First-principles data

Q: What does r2SCAN+D3(BJ) give for tetragonal Bi2Cu2O2SSe in P4mm (+2.4% uniaxial strain along [001], other dimensions held)?
A: The mean distance to the closest neighbouring atom is 2.356 Å, the shortest bond length from S to its first coordination sphere is 2.353 Å and the longest S–X distance (X = first-shell neighbor) is 2.353 Å.

Task: estimate the PBEsol result for trigonal ordered SnCd2Se0.5Te2.5 in P3m1 (on the lattice of Sn2Ge4SeTe5).
Answer: mean distance to the closest neighbouring atom 2.980 Å and average Cd-site bond length (6 nearest neighbors) 2.982 Å